Calculated properties

compound & space group & system & method & remark & result \\
\hline
the reaction Rh(MeCp)(chd)* + O* → Rh(cyclo[CH2CHCHCHCHCH])(MeCp)* + OH* on Rh(211) precovered with 7.9 O per nm² & - & 1.78 nm² cell, chd: 1,3-cyclohexadiene & harmonic transition-state theory on optB88-vdW//rev-vdW-DF2 & the same calculation in rev-vdW-DF2 missed its lab check on clean surfaces' barriers; the layer rearranges into a higher form than its reference, and a lower one may exist; an adsorbate's ring lies on the surface, and has nearly left its metal; may be too fast, as any rise to the separated fragments isn't counted & log10 of the forward rate constant in site⁻¹ s⁻¹ at 200 °C and unit coverages 3.5; log10 of the forward rate constant in site⁻¹ s⁻¹ at 300 °C and unit coverages 5.0; log10 of the forward rate constant in site⁻¹ s⁻¹ at 400 °C and unit coverages 6.1 \\
Al–Cp bond cleavage in adsorbed Al(N(CH3)2)(Cp) that leaves both Al(N(CH3)2) and Cp bound to Al/Ru-terminated RuAl(110) & - & - & rev-vdW-DF2 & - & Al-C bond length in the transition state (breaking bond) 2.69 Å; modulus of the imaginary harmonic frequency of the transition structure on a rigid slab 128 cm^-1; total net Bader charge of the adsorbed species in the TS geometry 0.26 e; ΔZPE‡ (forward) -0.06 eV \\
monoclinic HfO2 & P21/c & Nb on Hf's site next to Sr on Hf's site, charge 0, spin 1/2, about C1 symmetry, nucleus: Hf with 7 O at 2.02 to 2.46 Å, 2.03 Å from the atom with the most spin & HSE06 hybrid DFT & this charge is never the stable one; the isotropic part lacks core polarization & isotropic hyperfine coupling constant of ¹⁷⁷Hf -24.0 MHz; ¹⁷⁷Hf dipolar HFC A_dip (A∥ = A_iso + 2A_dip) -0.91 MHz \\
Ru(0001), with a quarter layer of O in hcp hollows (2×2) & - & surface Ru atom (bonded to O and 9 Ru, and to Ru of the adsorbate; 1.1 Å below the adsorbate-free surface's top heavy atom; one of 2 alike) beside intact adsorbed (benzene)(1,3-cyclohexadiene)ruthenium, coverage 0.99 per nm² & r2SCAN on r2SCAN+rVV10 geometries & partly dissociated, with a bond stretched by over 18%; at best metastable, as a reacted form is lower & net Bader charge of the ruthenium atom in the ground state 0.21 e; net Bader charge of the core-ionized ruthenium atom, core-hole charge included -0.10 e; full span of initial-state Ru 3d5/2 XPS shifts within the set of like atoms (highest − lowest) 0.09 eV \\
gaseous SnMe(OH) & - & name: hydroxo(methyl)tin & G0W0@ωB97X-D3(BJ)//ωB97X-D3(BJ) & not checked against measurements & binding energy of the occupied level numbered 8 from the HOMO, degenerate sets counted once 22.0 eV; binding energy of the occupied level numbered 9 from the HOMO, degenerate sets counted once 29.6 eV \\
MoC & P-6m2 & vacancy-mediated zinc diffusion, on C's site, paired with a vacancy of C & optB86b-vdW on r2SCAN geometries & not checked against measurements & vacancy–solute binding energy, positive for attraction 0.35 eV \\
(101)-oriented α-cristobalite SiO2 with a single-silanol surface concentration of 4.9 × 10¹⁴ cm⁻² & - & C atom (in C2H5OSb; bonded to 3 H and C) of the adsorbed product of the step O-Sb(OEt)2* + H → O-Sb(OEt)* + EtOH (earlier: Sb(OEt)3 binds at O-H and loses OEt as EtOH), coverage 0.61 per nm² & PBEsol ΔSCF on r2SCAN+rVV10 geometries & its lab check passed, but had no case like this; the product may have lower forms; less sure, as electrons probably drifted into a level that the hole pulls down & C 1s BE (vs. E_vac of the adsorbate-free surface, one-point calibration to experiment) 290.01 eV \\
O vacancy near the amorphous Al2O3/amorphous SiO2 interface & - & 3.2 Å into the amorphous Al2O3 from interface 2, at a site bonded to 3 Al & HSE06 hybrid DFT & one site in one model; shallow levels aren't counted; a lower structure may be missing & equilibrium charge state for E_F = E_VBM of a-Al2O3 2 e; stable charge q with the Fermi energy at the amorphous Al2O3 conduction-band edge 0.00 e \\